When Mo Σ7 (321)[-111] symmetric tilt GB (bcc) containing Au (solute swapped for a Mo atom 1.8 Å from the plane of the boundary, one per 0.93 nm² of boundary area) is calculated with r2SCAN meta-GGA (remark: this method missed its lab check), the E_seg relative to a substitutional site in bulk Mo (negative if bound) is -0.76 eV. When interfacial Au in Mo(110)/bcc Ta(110) matched in a coincidence cell (Γ = 1/0.63 atoms/nm², 9:8 interface supercell, twisted by 19.5°, Ta lattice strained 1.1% and 1.1%) is calculated with RPBE (remark: not checked against measurements; an idealized interface, with no sites tried inside the Ta; an atom of the conductor has entered the other material), the segregation energy at the most stable site, relative to a substitutional site in bulk Mo (negative = favorable segregation) is -0.90 eV. When Rh-segregated Mo(001)/TiN(001) coincidence interface (Mo replaced by a solute atom 3.1 Å from the interface, coverage one solute per 0.79 nm², 8 and 9 surface cells matched, relative rotation 45°, TiN strained -0.7% and -0.7%) is calculated with r2SCAN meta-GGA (remark: not checked against measurements; an idealized interface, with no sites tried inside the TiN), the E_seg relative to a substitutional site in bulk Mo (negative if bound) is -1.32 eV. We ran RPBE on Ag-segregated Mo(110)/wz-AlN(000-1) coincidence interface, N-terminated (Γ = 1/0.84 atoms/nm², 6:5 interface supercell, twisted by 19.5°, AlN lattice strained 1.4% and -0.6%) (remark: not checked against measurements; an idealized interface, with no sites tried inside the AlN) and found that its segregation energy at the most stable site, relative to a substitutional site in bulk Mo (negative = favorable segregation) is -1.06 eV. When Al at the coincidence interface of Mo(110) with N-terminated WC-type TaN(0001) (one solute atom per 1.05 nm², matched at 15:14 surface cells, rotated by 0.4°, TaN strained by 1.4% and -0.7%) is calculated with r2SCAN meta-GGA (remark: not checked against measurements; an idealized interface, with no sites tried inside the TaN), the segregation energy at the most stable site, relative to a substitutional site in bulk Mo (negative = favorable segregation) is -0.12 eV. When tantalum segregated at the Mo(110)∥Ti(0001) coincidence interface (solute at the most open Mo position (substitutional), 1.05 nm² per solute, 15:14 matched surface cells, 0.4° in-plane twist, 1.4% and -0.6% strain on Ti) is calculated with r2SCAN meta-GGA (remark: not checked against measurements; an idealized interface, with no sites tried inside the Ti; the partner has distorted), the E_seg relative to a substitutional site in bulk Mo (negative if bound) is 0.26 eV. We ran r2SCAN meta-GGA on interfacial Ar in the Mo(110)/Al2O3(0001) coincidence interface (alpha polymorph of Al2O3, Al-terminated) (substituting for Mo on the interface plane, one solute atom per 0.77 nm², matched at 11:4 surface cells, rotated by 7.1°, Al2O3 strained by 2.4% and -3.9%) (remark: not checked against measurements; an idealized interface, with no sites tried inside the Al2O3; the cell's two interfaces act on each other across the thin layer; a lower, rearranged form isn't counted; the solute relaxes over 1 Å off that site) and found that its E_seg relative to a substitutional site in bulk Mo (negative if bound) is -4.07 eV. When W at the CSL interface of Mo(110) with two graphene layers (one solute atom in 1.12 nm², cells matched 16:22 at the surfaces, in-plane twist 6.2°, graphene strains -0.1% and -2.6%) is calculated with RPBE+D4 (remark: not checked against measurements; an idealized interface, with no sites tried inside the graphene; its dispersion energy is unsure; its electronic state is unsure), the segregation energy at the most stable site, relative to a substitutional site in bulk Mo (negative = favorable segregation) is 0.01 eV. We ran r2SCAN meta-GGA on Pd at the coincidence interface of Mo(110) with β-Si3N4(0001) (substituting on the most open Mo site, one solute atom per 1.05 nm², matched at 15:2 surface cells, rotated by 19.5°, Si3N4 strained by 3.6% and 1.5%) (remark: not checked against measurements; an idealized interface, with no sites tried inside the Si3N4) and found that its E_seg relative to a substitutional site in bulk Mo (negative if bound) is -1.03 eV. We ran DFT (PBEsol) on Hf segregant at the O-terminated Mo(110)/SiO2(0001) coincidence interface (SiO2 as α-quartz) (Γ = 1/1.19 atoms/nm², 17:6 interface supercell, twisted by 4.7°, SiO2 lattice strained -0.9% and -4.3%) (remark: not checked against measurements; an idealized interface, with no sites tried inside the SiO2; the partner has distorted) and found that its segregation energy at the most stable site, relative to a substitutional site in bulk Mo (negative = favorable segregation) is -1.54 eV.